## Sc2InC in R-3m, #166
GGA-PBEsol results
ΔE_f: -0.60 eV per atom

## Ti3Te5Se in R3, #146
rVV10 results
ΔE_f: -0.72 eV per atom

## Sr2YAgSe4 in P2/m
HSE06 hybrid DFT results
ΔE_f: -1.79 eV per atom

## ScZrNi4Ga2 in P-6m2, #187
MACE-MPA-0 (machine-learned potential) results
ΔE_f: -0.59 eV per atom

## Cs2TeCl4Br2 in I4/mmm, #139
r2SCAN meta-GGA results
ΔE_f: -1.48 eV per atom

## La2PtAu in R-3m, #166
PET-OMat-S (machine-learned potential) results
ΔE_f: -0.99 eV per atom

## V4InC2Sb in P-6m2, #187
mBEEF results
remark: doubtful: it includes the strain energy of another functional's geometry
ΔE_f: -0.36 eV per atom

## CsAuZnTeSe in C2/m
BEEF-vdW results
ΔE_f: -0.71 eV per atom